Simulation summary

r2SCAN+SOC run on hafnium titanium tungsten germanide HfTiWGe₆ (P2, no. 3) finished: density of states N(E) averaged over approximately EF ± 0.4 eV = 0.296 states/eV per atom
optB88-vdW run on NaSbSeS (P2/m, no. 10) (remark: doubtful: the cell and its end members may not have kept one structure) finished: mixing enthalpy with respect to R-3m NaSbSe₂ and R-3m NaSbS₂ = 12.02 meV atom⁻¹